First-principles data

* gaseous FeI(CO), name: carbonyliodoiron: ωB97M-V without VV10//ωB97X-D3(BJ) (remark: not checked against measurements) static isotropic electronic polarizability α<sub>iso</sub> 13.3 Å3